Calculated properties

When a Ta atom (bonded to 5 Cl, and to O of the surface) of intact adsorbed TaCl5 on HfO2(-111) (monoclinic, hydroxylated, 2.3 terminal OH nm⁻² + 2.3 bridging OH nm⁻²) (adsorbed at an areal density of 0.76/nm²) is calculated with r2SCAN ΔSCF on r2SCAN+rVV10 geometries (remark: not checked against measurements; a bond of the surface opens; less sure for a transition metal in a compound), the Ta 4f7/2 CLS in the initial-state approximation, relative to Ta bonded to 5 Cl in an isolated TaCl5 molecule is -0.64 eV.

We ran TASK on interstitial H near the interface of SiO2 on Si(001) under 1.5% biaxial compression (amorphous SiO2 layer, 0.5 Å away from interface 1, bonded to 1 silicon atom(s) when the charge is +1 and 1 when it is -1) (remark: one site in one model; shallow levels aren't counted) and found that its thermodynamically stable charge state across the entire band gap of Si is 1 e.

We ran PBE0-D3(BJ)//ωB97X-D3(BJ) on the process e⁻ + GeF2(NH2) → GeF2⁻ + NH2 (DEA, gas phase) (remark: not checked against measurements) and found that its thermodynamic energy threshold E_thr at 0 K is 0.59 eV.

When the initial uptake of MoCl5 after the inhibitor 2,2,6,6-tetramethyl-3,5-heptanedione (enol) (100 Pa; a full layer wherever it stays) on clean Mo(110) vs. a-Si3N4, σ(NH2) = 4.3 nm⁻², σ(NH) = 4.3 nm⁻² (precursor gas at 10 Pa) is calculated with transition-state theory on rev-vdW-DF2//r2SCAN+rVV10 (no better than guessing on published processes) (remark: this method missed its lab check on sticking probabilities; first steps on ideal surfaces, not a film's selectivity; one patch of a glass that a learned potential made; the limits are for a further step that takes 1 s or no time; the slab has a lower form; this approach missed its lab check on selectivity; uptake on Mo(110) may be too high; uptake on Si3N4 may be too high), the lower bound on log10 of the ratio of uptake rates, Mo(110) to Si3N4, at 550 °C is 0.4 and the maximum log10 ratio of uptake rates, Mo(110) over Si3N4, at 550 °C (upper bound) is 1.4.

We ran LDA on r2SCAN+rVV10 geometries on an MFM capacitor at 0 V (ferroelectric: tetragonal P4mm BaTiO3 (001), both electrodes: Cr (001)) (16 cation planes thick, ending in TiO2 below and BaO above, bcc Cr strained to fit the film, single domain, polarized away from the top interface) (remark: not checked against measurements; an interface reacted; carriers spilled into the film in r2SCAN+rVV10, so barriers and fields reflect a pinned band edge, not the interface) and found that its out-of-plane electric field in the film (negative when opposite to the polarization) is 1.5 MV/cm.

We ran r2SCAN+rVV10 on aluminum- and yttrium-doped Pca2_1 ZrO2 with the two dopants on 3.12% and 3.12% of the cation sites respectively and 1.56% of the O sites vacant for charge compensation (stress-free, one Zr30AlYO63 SQS, most favourable unconstrained ferroelectric reversal path identified in a cell of 32 f.u.) and found that its V/N_cation at the transition state is 34.10 Å3 and its computed E_gap (at the transition state) is 4.35 eV.

We ran HSE06 on r2SCAN geometries on Si migration by the vacancy mechanism in TiN [Fm-3m] (on Ti's site, paired with a vacancy of Ti) (remark: not checked against measurements; a hybrid on so coarse a k-mesh is unreliable in a metal; activation energies built on it missed their lab check) and found that its 3D migration barrier is 3.57 eV.

We ran DFT-r2SCAN on a Zn atom (bonded to 4 O at 1.87 to 2.05 Å) in amorphous In-Zn oxide (In:Zn = 1:3) (defect-free, quenched sample 3) (remark: such values missed their lab check; a learned potential made the glass) and found that its QCC C_Q for Zn-67 is -27.1 MHz and its quadrupolar asymmetry parameter η_Q is 0.67.

We ran ωB97M-V//ωB97X-D3(BJ) on the gas-phase dissociation Hf(MeCp)2Me⁻ → Hf(MeCp)Me⁻ + MeCp (remark: not checked against measurements) and found that its ΔE_diss(0 K) is 4.46 eV.

We ran DFT-PBEsol on the band of the B-F stretch of F bonded to B and Ru (one mode per cell) at the reacting site before the step F* + BF2* → BF3 (earlier: BF3 dissociates at its bond to F) on bare Ru(0001) surface (simulation cell of 1.0 nm²) (remark: such values missed their lab check in r2SCAN+rVV10) and found that its harmonic frequency ω is 965 1/cm.

When an O vacancy near the interface of HfO2/SiO2 on Si(001) (1.1 Å into the amorphous HfO2 from interface 2, the first interface of SiO2 with HfO2, at a site bonded to 3 Hf) is calculated with DFT-HSE06 (remark: one site in one model; not converged with the cell's size; a lower structure may be missing; this method missed its lab check), the effective Hubbard correlation energy U of the defect at charge +1 is -0.10 eV.

We ran HSE06 + transition-state theory with a kT/h prefactor on an O vacancy near the interface of amorphous HfO2 on amorphous InGa3Zn2O8 (0.7 Å into the amorphous InGa3Zn2O8 from interface 1, total charge 0, reaction: the O vacancy + H2 → 2 H on its cations) (remark: one path at one site in one model; an end point may not be fully relaxed; may include a change elsewhere in the stack; the products have a lower arrangement; not checked against measurements) and found that its log10 of the reverse-reaction rate per second with zero-point vibrational energy correction, 125 °C is 8.6 and its log10 of the reverse-reaction rate per second with zero-point vibrational energy correction, 400 °C is 10.6.

When CHCCHCCH adsorbed on Al/Ir-terminated IrAl(110) is calculated with rev-vdW-DF2, the q_ads (Bader) is -1.39 e, the ΔWF on adsorption, 1.02 nm² per adsorbate is -0.61 eV and the highest unscaled harmonic adsorbate frequency ω_max is 3024 1/cm.

As measured, TaCl5 (C2/m) has a formation enthalpy of -859 kJ/mol, or -1.484 eV/atom (monoclinic, 298 K). We ran RPBE//rev-vdW-DF2 on tantalum pentachloride [C2/m] (remark: not checked against measurements; has imaginary modes) and found that its formation enthalpy is -1.29 eV atom⁻¹.

When an isolated pair of neutral He and Mn atoms (lowest electronic state found, relative to the separate atoms) is calculated with scalar-relativistic LDA (remark: not checked against measurements), the potential energy of interaction with the atoms 0.6 Å apart is 71.20 eV, the potential energy of interaction with the atoms 0.7 Å apart is 43.58 eV, the potential energy of interaction with the atoms 0.8 Å apart is 27.25 eV, the potential energy of interaction with the atoms 0.9 Å apart is 16.94 eV, the potential energy of interaction with the atoms 1 Å apart is 10.59 eV and the potential energy of interaction with the atoms 1.1 Å apart is 6.766 eV.

When RhCp(CO)2 adsorbed on Rh(111) is calculated with rev-vdW-DF2, the d_min(Rh_ads-Rh_surf) is 2.64 Å, the smallest bond length between C of the adsorbate and Rh of the surface is 1.93 Å, the maximum Rh–C bond distance in the adsorbate is 2.31 Å, the length of the longest C-C bond within the adsorbed species is 1.44 Å and the length of the C–O bond in the adsorbed state is 1.18 Å.